{"compound": "the gas-phase dissociative electron attachment e⁻ + SiF3(OtBu) → SiF3 + OtBu⁻", "method": "B2GP-PLYP-D3(BJ)//ωB97X-D3(BJ)", "remark": "not checked against measurements", "thermodynamic energy threshold E_thr at 0 K [eV]": 3.69}
{"compound": "two-atom system of uncharged Ni and W in free space", "system": "head-on approach along the lowest potential curve found, at the stated c.m. energy", "method": "scalar-relativistic r2SCAN", "remark": "not checked against measurements", "classical turning point at 300 eV [Å]": 0.850, "classical turning point at 1000 eV [Å]": 0.645, "classical turning point at 3000 eV [Å]": 0.4712}
{"compound": "GaAs (space group F-43m) doped with 3.4×10²⁰ cm⁻³ Cd occupying 1.56% of the Ga sublattice", "system": "neutral dopants arranged periodically, fixed undoped r2SCAN cell, without spin-orbit interaction", "method": "LAK on r2SCAN geometries", "remark": "the same calculation in HSE06 missed its lab check", "calculated ΔEg (undoped host, same hole density, jellium background) [eV]": 0.000, "optical band gap widening (undoped host, same hole concentration, jellium background) [eV]": 0.281, "hole optical effective mass (undoped host, same hole concentration, jellium background) [m_0]": 0.411, "unscreened plasma energy Ep of the host crystal with the same hole density compensated by jellium instead of dopant ions [eV]": 1.07}
{"compound": "wurtzite Al0.75Sc0.25N with 2.08% Y on the cation sublattice", "system": "σ = 0, monodomain, single SQS configuration, Al35Sc12YN48", "method": "r2SCAN+rVV10", "remark": "this method missed its lab check", "d33 [pm/V]": 15.1, "d31 [pm/V]": -5.7, "d15 [pm/V]": -2.9, "thin-film piezoelectric coefficient d33,f along c, substrate-clamped [pm/V]": 9.09}
{"compound": "beta-Si3N4", "system": "sulfur-for-nitrogen substitution (S_N), N site surrounded by 3 Si atoms averaging 1.74 Å away, m_tot(q = -2) = 1 μB, m_tot(q = -3) = 0 μB, q = -2 not in its ground-state configuration", "method": "DD-r2SCAN", "remark": "it has rearranged away from the named sites; one charge is never the lowest (negative U)", "ΔQ (-2/-3) [amu^½ Å]": 4.25, "largest shift in atomic position between the relaxed -2 and -3 charge states [Å]": 0.57}
{"compound": "amorphous indium gallium zinc oxide with an atomic ratio of In:Ga:Zn = 5:1:6", "system": "In atom (neighbours O at 2.11, 2.12, 2.13, 2.15 and 2.25 Å; nearest metal Zn at 2.99 Å; 2.02 Å from the defect) at an O vacancy holding one H (charge 0; as H on metal; the missing O was bonded to 2 In and 2 Zn; nearest metals In at 1.8 Å, In at 2.0 Å, In at 2.5 Å, Zn at 2.5 Å and Zn at 2.8 Å)", "method": "r2SCAN", "remark": "not checked against measurements; a learned potential made the glass; it may ionize in a larger cell; this method's Ga and In couplings were 30 to 70% too small in two measured radicals; the isotropic part lacks core polarization; this form is never the stable one in HSE06", "isotropic part of the ¹¹⁵In hyperfine tensor [MHz]": 790, "A_min(¹¹⁵In) (hyperfine principal value of smallest magnitude) [MHz]": 750, "principal value of A(¹¹⁵In) with the second-largest magnitude [MHz]": 753, "strongest principal hyperfine coupling to the indium-115 nucleus [MHz]": 866}
{"compound": "perovskite cell of 8 BaTiO3 units with 1 of its barium atoms replaced by calcium", "system": "stress-free, space group Cm, pseudocubic axes a ≤ b ≤ c, single domain at 0 K and fixed strain", "method": "LDA", "remark": "the same calculation in r2SCAN+rVV10 missed its lab check; functionals disagree over twofold along one direction; functionals give different space groups; the cell is polar, so this may be a frozen ferroelectric's response", "smallest principal static dielectric constant εs,min": 40.4, "middle eigenvalue of ε_static": 307, "maximum principal static relative permittivity": 432}
{"compound": "gas-phase dissociation InH2(OEt) → InH(OEt) + H", "method": "PBE0-D3(BJ)//ωB97X-D3(BJ)", "remark": "not checked against measurements", "energy required to break the bond at T = 0 K [eV]": 2.80}